Calculated properties

At the transition-state theory on optB88-vdW//r2SCAN+rVV10 level, the reaction [C6H4N3]* + HfCp(NMe2)3 → NMe2* + [C6H4N3]Hf(C5H5)(NMe2)2* (HfCp(NMe2)3 = (cyclopentadienyl)tris(dimethylamido)hafnium) at a full inhibitor layer of benzotriazole (bound by benzotriazole + OH* → C6H4N3* + H2O; 4.2 per nm²) on amorphous HfO$_2$ with 6.7 OH/nm² (1.19 nm² cell, gas at 10 Pa) (remark: not checked against measurements; a higher saddle may lie on the way; a product has no bond to the surface, and might desorb; from a constrained structure, not a true saddle; one patch of a glass that a learned potential made; with estimated vibrations) shows a log10 of net reaction events per site per second at 150 °C, disregarding competing reactions of -27.6, a log10 of net reaction events per site per second at 250 °C, disregarding competing reactions of -23.7 and a log10 of net reaction events per site per second at 350 °C, disregarding competing reactions of -21.0.
According to transition-state theory on HSE06-D3(BJ)//r2SCAN+rVV10, MoO2Cl2 adsorbed on a full inhibitor layer of benzoic acid (bound by PhCOOH + OH* → C7H5O2* + H2O; 3.4 per nm²), less one molecule per cell, on amorphous SiO$_2$ with 4.1 OH/nm² (1.45 nm² cell, gas at 10 Pa) (remark: not checked against measurements; one patch of a glass that a learned potential made; the slab has a lower form; with estimated vibrations) has a log10(equilibrium coverage) of the molecularly adsorbed species at 400 °C, as a fraction of sites and with reactions neglected of -6.3.
At the optB88-vdW//r2SCAN+rVV10 level, the reaction Mo(cht)(CO)3 → Mo(cht)(CO)2* + CO* (Mo(cht)(CO)3 = tricarbonyl(cycloheptatriene)molybdenum) at a full inhibitor layer of butanethiol (bound by BuSH → C4H9S* + ½ H2; 6.1 per nm²) on bare W(110) (1.48 nm² cell) (remark: not checked against measurements; from a constrained structure, not a true saddle; its electronic state is in doubt; the inhibitors move aside, over an unknown barrier) shows a barrier height measured from the adsorbed state of 8.13 eV.
According to transition-state theory on optB88-vdW//r2SCAN+rVV10, bis(acetylacetonato)dicarbonylruthenium adsorbed on a full inhibitor layer of butanethiol (bound by BuSH → C4H9S* + ½ H2; 6.1 per nm²), less one molecule per cell, on clean copper (111) surface (1.48 nm² cell, gas at 10 Pa) (remark: not checked against measurements; with estimated vibrations) has a log10(equilibrium coverage) of the molecularly adsorbed species at 250 °C, as a fraction of sites and with reactions neglected of -4.0.
At the rev-vdW-DF2//r2SCAN+rVV10 level, the reaction Hf(NMe2)4 → Hf(NMe2)3* + NMe2* (Hf(NMe2)4 = tetrakis(dimethylamido)hafnium) at a full inhibitor layer of phenol (bound by phenol → C6H5O* + ½ H2; 2.5 per nm²), less one molecule per cell, on clean ruthenium (0001) surface (1.57 nm² cell) (remark: not checked against measurements; the inhibitors move aside, over an unknown barrier) shows a saddle-point energy relative to the isolated reactants of 0.02 eV, a barrier height measured from the adsorbed state of 0.93 eV, a ΔE$_{TS}$ = E$_{TS}$(with inhibitor) − E$_{TS}$(without inhibitor), best site on each surface of 2.58 eV and a ΔE, separated reactants → adsorbed products of -2.01 eV.
According to transition-state theory on r2SCAN+rVV10, HfCl4 adsorbed on a full inhibitor layer of (3-aminopropyl)triethoxysilane (bound by APTES → SiC9H22NO3* + H*; 1.7 per nm²), less one molecule per cell, on amorphous Si$_3$N$_4$ surface with 4.3 NH$_2$ nm⁻² and 4.3 NH nm⁻² (1.16 nm² cell, gas at 10 Pa) (remark: not checked against measurements; one patch of a glass that a learned potential made; the slab has a lower form; with estimated vibrations) has a log10(equilibrium coverage) of the molecularly adsorbed species at 250 °C, as a fraction of sites and with reactions neglected of 0.0.
According to HSE06-D3(BJ)//r2SCAN+rVV10, MoCl5 adsorbed on a full inhibitor layer of CF3COOH (bound by CF3COOH + OH* → C2O2F3* + H2O; 3.6 per nm²), less one molecule per cell, on amorphous Al$_2$O$_3$ with 7.2 OH/nm² (1.11 nm² cell) (remark: not checked against measurements; one patch of a glass that a learned potential made; the slab has a lower form) has an energy change on adsorption of the intact molecule (negative if bound) of -1.21 eV.
According to RPBE//r2SCAN+rVV10, the reaction Ru(C6H6)(chd) → Ru(C6H6)* + chd (Ru(C6H6)(chd) = (benzene)(1,3-cyclohexadiene)ruthenium) on O-covered TiN(111) (1 ML O in the sites the next N layer would occupy), 1/3 of the O carrying H (0.93 nm² cell) (remark: not checked against measurements) has a reaction energy including product desorption, relative to the separated reactants of 1.99 eV.
At the transition-state theory on r2SCAN+rVV10 level, tricarbonyl(trimethylenemethane)ruthenium adsorbed on a full inhibitor layer of (dimethylamino)trimethylsilane (bound by SiMe3(NMe2) + H* → SiC3H9* + C2H7N; 3.4 per nm²), less one molecule per cell, on Si(100)-(2×1) surface with one OH and one H per dimer and all OH groups aligned on one side of the row (1.18 nm² cell) (remark: not checked against measurements; with estimated vibrations) shows an Arrhenius activation energy for molecular desorption (250 °C) of 0.64 eV, a base-10 logarithm of the Arrhenius A factor for non-dissociative desorption in s⁻¹ at 250 °C of 17.6, a log10 of the first-order rate constant for molecular desorption in s⁻¹ at 150 °C of 9.9, a log10 of the first-order rate constant for molecular desorption in s⁻¹ at 250 °C of 11.4 and a log10 of the first-order rate constant for molecular desorption in s⁻¹ at 350 °C of 12.4.
At the r2SCAN+rVV10 level, H2 adsorbed on amorphous TiO2 with 4.1 OH per nm², carrying the product of O-H* + MoCp2H2 → O-MoH(C5H5)2* + H2 (1.46 nm² cell) (remark: one patch of a glass that a learned potential made) shows a minimum H(molecule)–O(surface) distance of 2.63 Å and a net QTAIM (Bader) charge of the adsorbed species of 0.00 e.
At the RPBE//r2SCAN+rVV10 level, the reaction Ru(cymene)(chd) → C16H21Ru* + H* (by C-H scission; Ru(cymene)(chd) = (1,3-cyclohexadiene)(p-cymene)ruthenium) on clean platinum (111) surface (1.07 nm² cell) (remark: r2SCAN+rVV10 missed its lab check on barriers; a higher saddle may lie on the way; crowded by its periodic images; its electronic state is in doubt) shows a saddle-point energy relative to the isolated reactants of 1.79 eV.
At the transition-state theory on HSE06-D3(BJ)//r2SCAN+rVV10 level, MoO2Cl2 adsorbed on a full inhibitor layer of acetic acid (bound by AcOH + OH* → C2H3O2* + H2O; 4.1 per nm²) on a-MoO$_3$ with 4.1 OH/nm² (Mo native oxide model) (1.46 nm² cell) (remark: not checked against measurements; a structure isn't fully relaxed; one patch of a glass that a learned potential made; the reference layer relaxed to a lower form; with estimated vibrations) shows an Arrhenius activation energy for molecular desorption (400 °C) of 0.73 eV, a log10 of the first-order rate constant for molecular desorption in s⁻¹ at 250 °C of 11.1 and a log10 of the first-order rate constant for molecular desorption in s⁻¹ at 400 °C of 12.7.
According to rev-vdW-DF2//r2SCAN+rVV10, the reaction O-H* + Hf(NMe2)4 → O-Hf(NMe2)3* + HNMe2 (Hf(NMe2)4 = tetrakis(dimethylamido)hafnium) at a full inhibitor layer of (dimethylamino)trimethylsilane (bound by SiMe3(NMe2) + H* → SiC3H9* + C2H7N; 2.8 per nm²), less one molecule per cell, on hydroxylated w-ZnO(0001) with 5.6 bridging OH nm⁻² (1.44 nm² cell) (remark: not checked against measurements; other bonds change too; the polar slab has an unscreened field) has a saddle-point energy relative to the isolated reactants of -0.74 eV, a barrier height measured from the adsorbed state of 0.53 eV, a ΔE$_{TS}$ = E$_{TS}$(with inhibitor) − E$_{TS}$(without inhibitor), best site on each surface of 1.76 eV, a ΔE, separated reactants → adsorbed products of -1.10 eV and a reaction energy including product desorption, relative to the separated reactants of -0.88 eV.